In₃Sn (I4/mmm, #139) | PBE+D3(BJ) (remark: doubtful: the cell and its end members may not have kept one structure) | mixing energy relative to In and Sn in the I4/mmm structure 1.671 meV/atom
InSn₃ (I4/mmm, #139) | PBE (remark: doubtful: it includes the strain energy of another functional's geometry) | mixing energy relative to In and Sn in the I4/mmm structure 1.602 meV/atom